Simulation summary

Task: estimate the r2SCAN meta-GGA result for interstitial N in Y4ZnSi3 (space group Pmm2).
Answer: Δμ_tot of the cell upon incorporation of a single N atom 0.41 μB

Q: What does r2SCAN meta-GGA give for an interstitial nitrogen atom in Ba5Ga6O14 (space group Cmc21)?
A: The Δμ_tot of the cell upon incorporation of a single N atom is 1 μB.